First-principles data

Calculations on P21/c ZrO₂ with 12.5% of the cations replaced by Ti (zero stress, one Zr₂₈Ti₄O₆₄ special quasirandom structure (SQS)) with DFT-PBEsol (remark: not checked against measurements) yield an energy relative to the polar Pca21 phase of -58.0 meV per formula unit.

With DFT-r2SCAN, we obtain for HfO₂:La (6.25 cat%) in the monoclinic P21/c phase with compensating V_O on 1.56% of sites (zero stress, one Hf₃₀La₂O₆₃ special quasirandom structure (SQS)) (remark: not checked against measurements) an energy relative to the polar Pca21 phase of -32.2 meV per formula unit.

With HSE06 on r2SCAN+rVV10 geometries, we obtain for non-polar orthorhombic (Pbcn) HfO2 with Ce on 9.38% of the cation sites (stress-free, one quasi-random Hf29Ce3O64 cell) (remark: not checked against measurements) an energy relative to the polar Pca21 phase of -1.6 meV per formula unit.

Calculations on tetragonal (P42/nmc) HfO₂ doped with 6.25 at.% Ti (cation basis) (zero stress, one Hf₃₀Ti₂O₆₄ special quasirandom structure (SQS)) with HSE06 on r2SCAN+rVV10 geometries (remark: the same calculation in r2SCAN+rVV10 missed its lab check) yield an energy relative to the polar Pca21 phase of 51.6 meV per formula unit.

Calculations on Y-doped, O-deficient tetragonal HfO₂ (P42/nmc) with Y on 6.25% of cation sites and compensating vacancies on 1.56% of O sites (zero stress, one Hf₃₀Y₂O₆₃ special quasirandom structure (SQS)) with HSE06 on r2SCAN+rVV10 geometries (remark: the same calculation in r2SCAN+rVV10 missed its lab check) yield an energy relative to the polar Pca21 phase of 39.2 meV per formula unit.

Calculations on Co-doped, O-deficient tetragonal Hf₀.₅Zr₀.₅O₂ (P42/nmc) with Co on 6.25% of cation sites and compensating vacancies on 3.12% of O sites (zero stress, one Hf₁₅Zr₁₅Co₂O₆₂ special quasirandom structure (SQS)) with DFT-PBEsol (remark: the same calculation in r2SCAN+rVV10 missed its lab check) yield an energy relative to the polar Pca21 phase of 2.9 meV per formula unit.

With DFT (LDA), we obtain for P21/c HfO₂ with 9.38% of the cations replaced by Si (zero stress, one Hf₂₉Si₃O₆₄ special quasirandom structure (SQS)) (remark: not checked against measurements; the polar phase is strongly distorted; the monoclinic phase is strongly distorted) an energy relative to the polar Pca21 phase of -37.5 meV per formula unit.

With HSE06 on r2SCAN+rVV10 geometries, we obtain for antipolar orthorhombic Hf₀.₅Zr₀.₅O₂ (Pbca) with 3.12% of the cations replaced by Ga and 1.56% of the anions by F (zero stress, one Zr₁₆Hf₁₅GaO₆₃F special quasirandom structure (SQS)) (remark: not checked against measurements) an energy relative to the polar Pca21 phase of -4.3 meV per formula unit.

With HSE06 on r2SCAN+rVV10 geometries, we obtain for antipolar orthorhombic ZrO₂ (Pbca) with 6.25 cat.% Al, 6.25 cat.% Gd and charge-compensating oxygen vacancies (3.12% of O sites) (zero stress, one Zr₂₈Al₂Gd₂O₆₂ special quasirandom structure (SQS)) (remark: not checked against measurements; a more distorted form of the stress-free polar phase is lower) an energy relative to the polar Pca21 phase of -12.5 meV per formula unit.

Calculations on antipolar orthorhombic Pbca HfO₂ with cation fractions of 3.12% lutetium and 3.12% tantalum (zero stress, one Hf₃₀LuTaO₆₄ special quasirandom structure (SQS)) with DFT-PBEsol (remark: not checked against measurements) yield an energy relative to the polar Pca21 phase of -16.9 meV per formula unit.

Calculations on monoclinic (P21/c) ZrO2 with Yb on 6.25% of the cation sites and compensating vacancies on 1.56% of the O sites (stress-free, one quasi-random Zr30Yb2O63 cell) with DFT-r2SCAN (remark: not checked against measurements) yield an energy relative to the polar Pca21 phase of -44.0 meV per formula unit.